Calculated properties

With LDA, we obtain for orthorhombic AlGaTe$_{2}$ [Pnma] a CBM effective mass of 0.39 m0.
With GGA-PBEsol, we obtain for tetragonal CaS$_{5}$Sr$_{4}$ [I4/mmm] (remark: doubtful) a CBM effective mass of 0.40 m0.
With rev-vdW-DF2, we obtain for hexagonal silver(I) cyanide [P6mm] a CBM effective mass of 0.36 m0.
With GGA-PBEsol, we obtain for RbCdIrIBr3Cl2 [P1] a CBM effective mass of 1.54 m0.